First-principles data

AsSn (space group Fm-3m, no. 225), with the lattice vectors of SnSb by SCAN => calculated band gap 0.00 eV